Calculated properties

[DFT-PBEsol] ordered Ba₁.₅Ca₀.₅WO₃F₄ in P1 (remark: doubtful): hole mass (harmonic mean over directions) = 4.618 m_e